DFT results

Sn3Ge3Si2 [Pmm2], Ga-on-Sn substitution (next to 4 Si), on 1 of 12 sublattice sites by HSE -> energy of substitution -0.13 eV
BaCuBiTe3 [P-1], Pb-on-Bi substitution, on 1 of 6 sublattice sites by GGA-PBEsol (remark: doubtful) -> energy of substitution -0.25 eV
SnTiO3 [Pm], Bi-on-Sn substitution, on 1 of 6 sublattice sites by MACE-MPA-0 (machine-learned potential) (remark: doubtful: it relaxed to a cell whose proportions differ from the given one's by over 8%) -> energy of substitution 0.46 eV
La6In2NO [Fm-3m], Ge-on-In substitution, on 1 of 8 sublattice sites by HSE (remark: doubtful: it includes the strain energy of another functional's geometry) -> energy of substitution -0.03 eV
HfRuRhIn [F-43m], Ga-on-In substitution, on 1 of 8 sublattice sites by optPBE-vdW (remark: doubtful: it includes the strain energy of another functional's geometry) -> energy of substitution -0.56 eV
tetragonal BaTiO3 [P4mm], Sc-on-Ti substitution, on 1 of 8 sublattice sites by r²SCAN+D3(BJ) -> energy of substitution 1.39 eV
ZnO [P3m1], Ga-on-Zn substitution (site 6 of 6), on 1 of 18 sublattice sites by r²SCAN -> energy of substitution -0.04 eV
tetradymite-type Bi2Se2Te, Br-on-Se substitution, on 1 of 14 sublattice sites by HSE06+D3(BJ) (remark: doubtful) -> energy of substitution 0.07 eV
Nb2WS4Se2, P-on-Se substitution in a sheet, on 1 of 8 sublattice sites by PET-OMat-S (machine-learned potential) -> energy of substitution 1.56 eV
Mg3Cd2Zn3O8 [Cm], S substituting for O (site 4 of 8), 1 in 16 by r²SCAN -> energy of substitution 3.24 eV
gamma-CuTi-type TiAg, K-on-Ti substitution, on 1 of 16 sublattice sites by HSE (remark: doubtful: it includes the strain energy of another functional's geometry) -> energy of substitution 5.08 eV
Ni2Ge [P6_3/mmc], Au-on-Ni substitution (14-fold site), on 1 of 24 sublattice sites by vdW-DF-cx (remark: doubtful: it includes the strain energy of another functional's geometry) -> energy of substitution 1.05 eV
L12 PdCu3, Ag-on-Pd substitution, on 1 of 8 sublattice sites by SG4 -> energy of substitution 0.54 eV
TeSe2 [C2], Al substituting for Te, 1 in 8 by HSE06+D3(BJ) -> energy of substitution -1.26 eV
Y2CoPtC [P4/mmm], Ni-on-Co substitution, on 1 of 6 sublattice sites by HSE (remark: doubtful: it includes the strain energy of another functional's geometry) -> energy of substitution -0.66 eV
In2GaAl3Sb6 [P1], Ge-on-Al substitution (site 1 of 2), on 1 of 9 sublattice sites by GGA-PBEsol (remark: doubtful) -> energy of substitution 0.95 eV
V2Mo2Ge3Si5 [Amm2], Fe-on-vanadium substitution (next to 3 Ge and 7 Si), on 1 of 6 sublattice sites by PET-OMat-S (machine-learned potential) -> energy of substitution 0.77 eV
Na2Li2CaBi2 [R-3m], P-on-Bi substitution, on 1 of 8 sublattice sites by LDA (remark: doubtful: it includes the strain energy of another functional's geometry) -> energy of substitution -0.02 eV
Mo2Ga2C [P63/mmc], Re substituting for Mo, 1 in 16 by MACE-MPA-0 (machine-learned potential) -> energy of substitution 0.52 eV
thortveitite (Sc2Si2O7), Gd-on-Sc substitution, on 1 of 8 sublattice sites by GGA-PBEsol -> energy of substitution 0.00 eV
BaMn2Bi2 [I4/mmm], Sb substituting for Bi, 1 in 10 by r²SCAN+rVV10 (remark: not the ground state; doubtful: it includes the strain energy of another functional's geometry) -> energy of substitution -0.44 eV
C54 RuAl2, Mg-on-Al substitution, on 1 of 16 sublattice sites by HSE (remark: doubtful: it includes the strain energy of another functional's geometry) -> energy of substitution 1.74 eV
CaMoSiO5 [C2/c], In substituting for Si, 1 in 4 by GGA-PBEsol -> energy of substitution 4.39 eV
PdNb2S6 [C2/m], W-on-Nb substitution, on 1 of 6 sublattice sites by LDA (remark: doubtful: it includes the strain energy of another functional's geometry) -> energy of substitution 1.31 eV